Computed values

Crystal, Space group, Case, Method, Remark, W_sep(with F) − W_sep(pure) per F atom for rigid cleavage [eV], "Ideal cleavage strength (rigid separation, estimated at the opening where the r2SCAN stress peaks) [GPa]", "Relative change in maximum cleavage stress with respect to the pristine crystal, estimated at the separation where the r²SCAN traction peaks [%]"
MoSi2, I4/mmm, "decohesion at a (001) layer of fluorine atoms substituting for silicon, C11b structure with 2.44 F atoms per nm² (equivalently 1 per 4 2D primitive cells), neutral cell, separation between planes 1.33 Å apart, both cleavage faces terminated by Si", r2SCAN+rVV10 on r2SCAN geometries, not checked against measurements, -2.28, 31.5, -13.3